Calculated properties

TASK run on FeGa4Al (I4/mcm, no. 140), In_Al center, 1 in 4 finished: density of states within about 0.4 eV of the Fermi energy = 0.369 states/eV per atom
TM run on Zr4InN3 (P63/mmc, no. 194), O_N center (site 2 of 2), 1 in 18 finished: density of states within about 0.4 eV of the Fermi energy = 0.323 states/eV per atom
r2SCAN+rVV10 run on TiMo3Se8 (Pmm2, no. 25), Sb_Se center (site 3 of 4), 1 in 16 finished: density of states within about 0.4 eV of the Fermi energy = 0.498 states/eV per atom
PBEsol run on Ca2MgRh4As3 (P-4m2, no. 115), Si_As center (4-fold site), 1 in 12 finished: density of states within about 0.4 eV of the Fermi energy = 0.447 states/eV per atom
rev-vdW-DF2 run on Ta2Se (P4/nmm), W substituting for Ta (14-fold site), 1 in 16 finished: density of states within about 0.4 eV of the Fermi energy = 0.612 states/eV per atom
r2SCAN+SOC run on Y2RhSi3 (P63/mmc, no. 194), Lu_Y center (next to 12 Si), 1 in 8 finished: density of states within about 0.4 eV of the Fermi energy = 0.289 states/eV per atom
HISS run on CaPt2GeSi (P4/nmm, no. 129), neutral Pt_i center, 30-atom cell finished: density of states within about 0.4 eV of the Fermi energy = 0.297 states/eV per atom
vdW-DF3-opt2 run on Mg4IrNiIn2 (P-6m2), Al substituting for Mg (next to 3 In, 3 Ir, 4 Mg and 1 Ni), 6.25% Al finished: density of states within about 0.4 eV of the Fermi energy = 0.448 states/eV per atom
r2SCAN+rVV10 run on Hf2Ir2CoNiAl2 (P-4m2) finished: density of states within about 0.4 eV of the Fermi energy = 0.417 states/eV per atom, spin polarisation in the vicinity of the Fermi level = 31.33 %, largest local magnetic moment (spin contribution) = 1.435 Bohr magnetons
EV93 run on BaPd8P2 (C2/m, no. 12), neutral V_Pd center (site 3 of 4), 33-atom cell finished: density of states within about 0.4 eV of the Fermi energy = 0.436 states/eV per atom
r2SCAN+SOC run on YScGa (P4/nmm, no. 129) finished: density of states within about 0.4 eV of the Fermi energy = 1.071 states/eV per atom
LDA run on CuPS (Pnma, no. 62), neutral S_i center, 24-atom cell finished: density of states within about 0.4 eV of the Fermi energy = 0.095 states/eV per atom
r2SCAN run on AgCu2Al (P4mm, no. 99), neutral Ag_Cu center (8-fold site), 32-atom cell finished: density of states within about 0.4 eV of the Fermi energy = 0.252 states/eV per atom
r2SCAN run on Pd2Au3In (Fddd, no. 70) finished: density of states within about 0.4 eV of the Fermi energy = 0.319 states/eV per atom
MS0 run on filled skutterudite PrRu4As12, Ir_Ru center, 1 in 8 finished: density of states within about 0.4 eV of the Fermi energy = 0.474 states/eV per atom, spin polarisation in the vicinity of the Fermi level = 27.13 %, cell spin magnetic moment = 4.117 Bohr magnetons, largest local magnetic moment (spin contribution) = 2.141 Bohr magnetons
SOGGA run on modified-fluorite RuO2, Ag_Ru center, 1 in 8 finished: density of states within about 0.4 eV of the Fermi energy = 0.553 states/eV per atom